DFT results

Calculations on the reaction [C2H5O]* + Hf(NEtMe)4 → NEtMe* + [C2H5O]Hf(NEtMe)3 (Hf(NEtMe)4 = tetrakis(ethylmethylamido)hafnium) at a full inhibitor layer of ethanol (bound by EtOH → C2H5O* + ½ H2; 5.7 per nm²) on bare Ru(0001) surface (simulation cell cross-section 1.57 nm²) with r²SCAN+rVV10 (remark: an unconfirmed saddle) yield a transition-state Bader charge of the reacting Ru atom of 0.21 e, a transition-state Bader charge of the reacting O atom of -1.26 e, a transition-state Bader charge of the reacting Hf atom of 2.48 e and a transition-state Bader charge of the reacting N atom of -1.12 e.